Calculated properties

* Ge3Si3N8 (No. 146), Si-site Bi, substitution level 1/6: DFT (PBE) net magnetic moment of the simulation cell (spin only) 0.922 μB, largest atomic spin magnetic moment 0.114 μB
* Y2Zr2O7 (No. 227), neutral Zr vacancy defect, 44 atoms per supercell: DFT (PBEsol) net magnetic moment of the simulation cell (spin only) 4 μB, largest atomic spin magnetic moment 0.487 μB
* GeSi2N4 (Pm), neutral N vacancy (site 8 of 8), 28-atom cell: r2SCAN meta-GGA (remark: doubtful) net magnetic moment of the simulation cell (spin only) 0.500 μB, largest atomic spin magnetic moment 0.130 μB
* GaAlSb2 (P3m1), neutral Sb-on-Ga antisite (site 3 of 3), 36-atom cell: RPBE (remark: doubtful) net magnetic moment of the simulation cell (spin only) 0.009 μB
* Si3Ge5 (No. 156), Ge-site P (site 3 of 5), with 5% phosphorus: HSE06 hybrid DFT (remark: doubtful) net magnetic moment of the simulation cell (spin only) 0.500 μB, largest atomic spin magnetic moment 0.014 μB
* In3GaSe2S2 (No. 156), Se-site Cl (next to 3 Ga), 12.5% Cl doping, -3% biaxial strain in the (0001) plane: PBE+D3(BJ) (remark: doubtful: the moment doesn't fit the electron count, so bands are partly filled on this k-mesh) net magnetic moment of the simulation cell (spin only) 0.556 μB, largest atomic spin magnetic moment 0.060 μB
* KInS2 (R-3m), neutral F interstitial, 28-atom cell: r2SCAN meta-GGA net magnetic moment of the simulation cell (spin only) 1 μB, largest atomic spin magnetic moment 0.070 μB
* moissanite-6H (SiC), C-site N (site 2 of 3), with 4.17% nitrogen: DFT (PBE) (remark: doubtful) net magnetic moment of the simulation cell (spin only) 0.132 μB, largest atomic spin magnetic moment 0.006 μB